Calculated properties

## Tl2LiCrH6 (P-3m1)
mTASK results
mh* (harmonic average over directions): 0.690 m₀
maximum site-projected spin moment: 3.225 μB

## cubic perovskite strontium tin oxide, (111) biaxial strain, ε∥ = +3%, ε⊥ = 0
SG4 results
remark: doubtful
mh* (harmonic average over directions): 1.132 m₀

## Ga2BN3 (Imm2, orthorhombic), pressurized to 2.5 GPa
r²SCAN results
mh* (harmonic average over directions): 0.487 m₀

## boron iodide (P63/m, hexagonal), pressurized to 8 GPa
TASK results
mh* (harmonic average over directions): 0.547 m₀

## C38H40Cl6N6O2S2 (P-1, triclinic), pressurized to 1 GPa
AM05 results
mh* (harmonic average over directions): 0.874 m₀

## ordered In0.5Ga0.5S0.25Te0.75 (P3m1, trigonal)
r2SCAN+D3(BJ) results
mh* (harmonic average over directions): 0.221 m₀

## ZrAl2BaO6 (I-42m, tetragonal)
r²SCAN results
mh* (harmonic average over directions): 1.020 m₀

## BiSr2I (R-3m, rhombohedral)
TASK results
mh* (harmonic average over directions): 0.626 m₀

## indium(III) phosphate (P6222, hexagonal)
WC results
remark: doubtful
mh* (harmonic average over directions): 3.917 m₀

## C7H8S (P21, monoclinic)
r2SCAN+rVV10 results
mh* (harmonic average over directions): 4.900 m₀

## CIN (P4/nmm, tetragonal), in the CBrN lattice
r2SCAN+D3(BJ) results
mh* (harmonic average over directions): 1.099 m₀

## cubic double perovskite strontium aluminum niobate, under uniaxial strain of +3.6% in the [111] direction, other dimensions fixed
PBEsol results
remark: doubtful: the result may have an error that comes from the set-up or the analysis
mh* (harmonic average over directions): 1.186 m₀